Computed values

At the rev-vdW-DF2 level, atomic Si adsorbed on Si-terminated MnP-type RhSi(011) (axes b < a < c) precovered with 13.9 F per nm² (1.58 nm² cell) (remark: the surface itself rearranges; the layer rearranges into a lower form than its reference; the layer has a lower arrangement that the search missed; the search may have missed a lower arrangement of the layer; may include a further rebuilding of the surface; the layer is metastable) shows a total net Bader charge summed over the adsorbate atoms of 0.68 e, a work function change upon adsorption, ΔΦ of -0.05 eV and a maximum harmonic vibrational wavenumber of the adsorbate of 311 1/cm.